First-principles data

Calculations on a slab cut parallel to the (001) plane of FeF<sub>2</sub> (thickness of about 10 Å, with substitution of the outermost F by Br) with hybrid DFT (HSE06) yield a net magnetization of 1.3 μB per atom.